First-principles data

At the r2SCAN level, Al3LaPd2RhY2 (Amm2) (+1.5% strain applied along the [001] axis) shows a N(E) within ~0.2 eV of E_F of 0.650 states/eV per atom. At the HSE06 level, L12 InPt3 (+0.8% strain applied along the [110] axis) shows a N(E) within ~0.2 eV of E_F of 0.524 states/eV per atom and an average Fermi velocity of 5.644 10⁵ m/s.